Crystal & Space group & Theory & Remark & Enthalpy of mixing ΔH$_{mix}$ from the Pmmn end members Co$_{3}$Ag and Co$_{3}$Cu [meV/atom] \\
\hline
Co$_{6}$CuAg & Pmm2 & LDA & doubtful: it includes the strain energy of another functional's geometry & 11.69 \\